First-principles data

Task: estimate the PET-OMAD-S+D3(BJ) (machine-learned potential) result for orthorhombic GeSc2Se2Te2(100) surface in Imm2, #44 (14.0 Å thick film).
Answer: surface energy 0.6 J/m²

Task: estimate the PET-MAD-S 1.6 (machine-learned potential) result for trigonal MgCdSe2(11-20) surface in P3m1, #156 (4.3 Å thick film).
Answer: surface energy 0.4 J/m²

Task: estimate the PBE result for orthorhombic PtGe2(100) surface in Pnnm, #58 (14.6 Å thick film).
Answer: surface energy 1.4 J/m²

Q: What does PBEsol give for rhombohedral GeSb2Te4(10-11) surface in R-3m, #166 (3.7 Å thick film)?
A: The surface energy is 0.4 J/m².

Q: What does PBE+D3 give for the (100) surface of monoclinic GaAlO3 in C2/m (17.5 Å film) (remark: doubtful: it includes the strain energy of another functional's geometry)?
A: The surface energy is 1.0 J/m².

Q: What does PBE give for hexagonal Ni2SSe(11-20) surface in P-6m2, #187 (7.1 Å thick film)?
A: The surface energy is 0.2 J/m².

Q: What does PBE+D3(BJ) give for orthorhombic SiCO4(110) surface in C2221, #20 (4.4 Å thick film) (remark: doubtful: it includes the strain energy of another functional's geometry)?
A: The surface energy is 0.6 J/m².

Task: estimate the optB86b-vdW result for Pd(111) surface (15.7 Å thick film) (remark: doubtful: it includes the strain energy of another functional's geometry).
Answer: surface energy 1.7 J/m²
In the lab, Pd (fcc, Fm-3m) shows a mean surface energy of 2.1 J/m².

Task: estimate the PET-OMAD-S (machine-learned potential) result for rhombohedral Ti2CN(11-20) surface in R-3m, #166 (4.5 Å thick film).
Answer: surface energy 3.7 J/m²

Task: estimate the LAK result for perovskite CaMnO3(100) surface in Pnma, #62 (10.6 Å thick film) (remark: not the ground state; doubtful: it includes the strain energy of another functional's geometry).
Answer: surface energy 1.3 J/m²

Q: What does PBEsol give for the (0001) surface of hcp Ru in P63/mmc (8.6 Å film) (remark: doubtful: it includes the strain energy of another functional's geometry)?
A: The surface energy is 3.1 J/m².

Q: What does PBE give for CaF2-type CoSi2(111) surface (12.4 Å thick film)?
A: The surface energy is 1.5 J/m².

Q: What does AM05 give for monoclinic Y2AlSnGe2(100) surface in C2/m, #12 (10.4 Å thick film) (remark: doubtful: it includes the strain energy of another functional's geometry)?
A: The surface energy is 1.2 J/m².

Task: estimate the PBE result for trigonal WMoN2(11-20) surface in P3m1, #156 (4.4 Å thick film) (remark: doubtful: it includes the strain energy of another functional's geometry).
Answer: surface energy 1.3 J/m²

Task: estimate the PBE result for cubic La3Mg(111) surface in Pm-3m, #221 (14.5 Å thick film) (remark: doubtful: it includes the strain energy of another functional's geometry).
Answer: surface energy 0.7 J/m²

Task: estimate the MS2 result for pyrite-type SiP2(001) surface (8.5 Å thick film) (remark: doubtful: it includes the strain energy of another functional's geometry).
Answer: surface energy 0.7 J/m²

Task: estimate the PBEsol result for monoclinic As2STe2(010) surface in Cm, #8 (3.9 Å thick film).
Answer: surface energy 0.1 J/m²

Q: What does PET-OMat-S (machine-learned potential) give for orthorhombic Al3As2Sb(010) surface in Imm2, #44 (12.4 Å thick film)?
A: The surface energy is 0.7 J/m².

Task: estimate the r2SCAN result for the (110) surface of YCu in Pm-3m (12.1 Å film).
Answer: surface energy 1.2 J/m²

Q: What does PBE give for L11 NiCu(11-20) surface (3.7 Å thick film) (remark: doubtful: it includes the strain energy of another functional's geometry)?
A: The surface energy is 2.0 J/m².

Task: estimate the PET-OMat-S (machine-learned potential) result for orthorhombic Ta2W3(010) surface in Fmmm, #69 (9.1 Å thick film).
Answer: surface energy 2.8 J/m²

Q: What does PBEsol give for rhombohedral CuCrSe2(11-20) surface in R3m, #160 (3.7 Å thick film)?
A: The surface energy is 0.5 J/m².

Task: estimate the LDA result for monoclinic GaAl(100) surface in C2/m, #12 (4.7 Å thick film) (remark: doubtful: it includes the strain energy of another functional's geometry).
Answer: surface energy 0.8 J/m²

Task: estimate the LDA result for orthorhombic InGaSTe(100) surface in Pmn21, #31 (8.2 Å thick film).
Answer: surface energy 0.3 J/m²

Task: estimate the PBEsol result for the (010) surface of Sn2Sb2SeTe4 in Cm (12.2 Å film).
Answer: surface energy 0.2 J/m²

Q: What does SevenNet-0 (machine-learned potential) give for tetragonal KNi2Se2(100) surface in I4/mmm, #139 (7.7 Å thick film)?
A: The surface energy is 0.1 J/m².

Task: estimate the PET-OMat-S (machine-learned potential) result for the (10-10) surface of SnGe in P63/mmc (14.2 Å film).
Answer: surface energy 0.4 J/m²

Q: What does PBE+D3(BJ) give for rhombohedral InGa4As4Sb(11-20) surface in R3m, #160 (4.1 Å thick film) (remark: doubtful: it includes the strain energy of another functional's geometry)?
A: The surface energy is 0.6 J/m².

Q: What does r2SCAN give for the (100) surface of GaNbO4 in I-4m2 (3.8 Å film)?
A: The surface energy is 0.6 J/m².

Q: What does MACE-MPA-0 (machine-learned potential) give for orthorhombic Ru2CoCuAl2(100) surface in Cmmm, #65 (4.1 Å thick film)?
A: The surface energy is 2.1 J/m².

Task: estimate the PBE result for the (100) surface of CaFeCoP2 in I-4m2 (5.7 Å film) (remark: doubtful).
Answer: surface energy 1.6 J/m²

Task: estimate the LDA result for the (110) surface of zinc-blende BP in F-43m (8.0 Å film) (remark: doubtful: it includes the strain energy of another functional's geometry).
Answer: surface energy 2.4 J/m²